Computed values

According to PBEsol, a free-standing [100] NW (diameter 1.74 nm) of CoAl (space group #221) (modeled as a periodic Al30Co30 cell of 60 atoms) has a share of the bulk's bonds lost in the ideal cut (bonds of up to 2.93 Å) of 14 % and a share of undercoordinated atoms in the ideal cut of 47 %.

At the r2SCAN level, a free-standing [110] NW (diameter 1.57 nm) of Cu (space group #225) (43 atoms in one repeat length) shows a share of the bulk's bonds lost in the ideal cut (bonds of up to 3.03 Å) of 14 % and a share of undercoordinated atoms in the ideal cut of 47 %.

According to r2SCAN, a free-standing [100] NW (diameter 1.21 nm) of NiSi2 (space group #225) (modeled as a periodic Ni16Si32 cell of 48 atoms) has a share of the bulk's bonds lost in the ideal cut (bonds of up to 2.8 Å) of 19 % and a share of undercoordinated atoms in the ideal cut of 58 %.

At the r2SCAN level, a free-standing 1.03 nm diameter [100] nanowire of Al (space group Fm-3m) (21 atoms per repeat) shows a share of the bulk's bonds lost in the ideal cut (bonds of up to 3.38 Å) of 27 % and a share of undercoordinated atoms in the ideal cut of 76 %.

At the r2SCAN level, a free-standing 1.16 nm diameter [110] nanowire of Al3Sc (space group Pm-3m) (36 atoms per repeat, as Al27Sc9) shows a share of the bulk's bonds lost in the ideal cut (bonds of up to 3.47 Å) of 22 % and a share of undercoordinated atoms in the ideal cut of 67 %.

According to r2SCAN, a free-standing [111] NW (diameter 0.61 nm) of W (space group #229) (5 atoms in one repeat length) has a share of the bulk's bonds lost in the ideal cut (bonds of up to 3.3 Å) of 46 % and a share of undercoordinated atoms in the ideal cut of 100 %.